At the transition-state theory on rev-vdW-DF2//r2SCAN+rVV10 level, trimethoxy(phenyl)silane adsorbed on bare TiN(100) slab (cell footprint 1.16 nm²) (remark: not checked against measurements; crowded by its periodic images) shows an activation energy of non-dissociative desorption at 250 °C (Arrhenius) of 1.97 eV, a log10 of the first-order rate constant for molecular desorption in s⁻¹ at 150 °C of -0.7, a log10 of the first-order rate constant for molecular desorption in s⁻¹ at 250 °C of 3.8, a log10 of the first-order rate constant for molecular desorption in s⁻¹ at 350 °C of 6.8 and a log10 of the first-order rate constant for molecular desorption in s⁻¹ at 450 °C of 9.0.